r2SCAN gives Sc-site W at the [001] symmetric tilt Σ5 (310) boundary in the L1₂ intermetallic Al<sub>3</sub>Sc (A = 1.06 nm² per solute) (remark: not checked against measurements) a Rice-Wang change in the work of separation per solute atom (negative if embrittling) (solute at its most stable site on either fracture surface) of 0.10 eV, a change in the work of separation per area (solute at its most stable site on either fracture surface) of 0.02 J/m² and a free-surface segregation energy from a substitutional site in bulk Al3Sc (negative if bound) (solute at its most stable site on either fracture surface) of -0.68 eV. ωB97M-V without VV10//ωB97X-D3(BJ) gives gaseous SnH(NH2)3 (name: triamidohydridotin) (remark: not checked against measurements) a mean static electronic polarizability of 10.1 Å³. RPBE//rev-vdW-DF2 predicts that the reaction Ru(CO)2* → Ru(CO)* + CO* on Ru(0001) (remark: this method puts whole depositions too far uphill) has a reaction energy (each species adsorbed separately) of -0.23 eV. LAK on r2SCAN geometries predicts that a Zn atom (neighbours O at 1.91, 1.93, 2.02 and 2.04 Å; nearest metal Ga at 3.05 Å; 4.2 Å from the defect) at an O vacancy holding one H (charge 0; as H on metal; the missing O was bonded to 3 Ga; nearest metals Ga at 1.5 Å, Ga at 2.0 Å, Ga at 2.7 Å, Zn at 2.8 Å and Zn at 3.4 Å) in a-GaZnO (Ga:Zn = 2:1) (remark: not checked against measurements; a learned potential made the glass; the isotropic part lacks core polarization; this form is never the stable one in HSE06) has an isotropic ⁶⁷Zn hyperfine coupling of 17.3 MHz, a principal ⁶⁷Zn hyperfine value (smallest in size) of 16.6 MHz, a principal ⁶⁷Zn hyperfine value (middle in size) of 16.7 MHz and a principal ⁶⁷Zn hyperfine value (largest in size) of 18.7 MHz. HSE06 predicts that near-interface O vacancy in HfO<sub>2</sub>/GaN(0001) (interface 1, GaN (0001) (Ga face)/amorphous HfO<sub>2</sub>, d = 2.5 Å into the HfO<sub>2</sub>, site bonded to 3 Hf atoms) (remark: one site in one model; a metastable level; the defect moves or rebonds away from this site; this method missed its lab check) has a transition level above valence band of GaN (+1/0) of 2.87 eV, a transition level below conduction band of GaN (+1/0) of 0.34 eV, a transition level above valence band of amorphous HfO2 (+1/0) of 3.80 eV and a transition level below conduction band of amorphous HfO2 (+1/0) of 1.76 eV. RPBE//r2SCAN+rVV10 predicts that the reaction Al* + F* + Hacac(g) → Al(acac)* + HF(g) at a top Al atom (originally bonded to 3 O and 3 F) on surface-fluorinated α-Al<sub>2</sub>O<sub>3</sub>(0001), 15.3 F nm⁻² (periodic surface cell, 1.37 nm² in area) (remark: not checked against measurements) has a reaction energy of the ligand's uptake of 2.43 eV. rev-vdW-DF2//r2SCAN+rVV10 predicts that an inhibitor layer of benzaldehyde (bound by benzaldehyde + H* → C7H7O*) on NH<sub>2</sub>/NH-terminated amorphous Si<sub>3</sub>N<sub>4</sub> (4.3 NH<sub>2</sub>/nm², 4.3 NH/nm²) (1.16 nm² of surface per supercell) (remark: r2SCAN+rVV10 missed its lab check on layers' densities and losses; one patch of a glass that a learned potential made; the slab has a lower form; this layer may not form) has a saturation coverage (until sites run out or further molecules gain over 0.5 eV less than the first) of 4.3 molecules per nm². r2SCAN gives silicon (space group Fd-3m) substitutionally doped with indium to 7.7×10²⁰ atoms/cm³ (1.56 atomic percent) (periodically doped with neutral impurities, r2SCAN cell parameters from before doping, excluding SOC) (remark: not checked against measurements) a Fermi level below the valence band edge (undoped host with as many holes in jellium) of 0.257 eV. RPBE gives the W adatom on Si/W-terminated W5Si3-type W5Si3(101) (bulk-truncated surface) (remark: not checked against measurements; its lowest form is W on Si's site plus Si adatom; uses lower magnetic states in which it wasn't relaxed; another, rearranged cut of this plane is lower; this ideal face wouldn't be stable in equilibrium) an effective formation energy (against the bulk, stoichiometric crystal at 300 °C) of 0.74 eV. LDA gives rutile-type TiO<sub>2</sub> (epitaxial (001) film, +1% misfit strain, P42/mnm phase, ideal rutile frame with a ≤ b) (remark: the same calculation in PBEsol on the r2SCAN+rVV10 structure missed its lab check) an optical permittivity along a of 7.33, an optical permittivity along b of 7.33 and an optical permittivity along c of 8.94. harmonic transition-state theory on optB88-vdW//rev-vdW-DF2 gives CH3CHC(O)CCHC* + O* → CH2CHC(O)CCHC* + OH* on Mo(110) (remark: the same calculation in rev-vdW-DF2 missed its lab check on barriers) a log10 of the forward rate constant in s⁻¹ (200 °C, per site at unit coverages) of -1.2, a log10 of the forward rate constant in s⁻¹ (300 °C, per site at unit coverages) of 1.2, a log10 of the forward rate constant in s⁻¹ (400 °C, per site at unit coverages) of 3.0 and a log10 of the backward rate constant in s⁻¹ (300 °C, per site at unit coverages) of 7.1. PBEsol predicts that (Li, B)-codoped w-ZnO with Li on 4.17% and B on 4.17% of cation sites (σ = 0, monodomain, single SQS configuration, Zn<sub>44</sub>Li<sub>2</sub>B<sub>2</sub>O<sub>48</sub>) (remark: not checked against measurements) has a piezoelectric constant e33 of 1.19 C/m², a piezoelectric constant e31 of -0.61 C/m², a piezoelectric constant e15 of -0.48 C/m² and a piezoelectric constant e31,f of a clamped film of -1.18 C/m².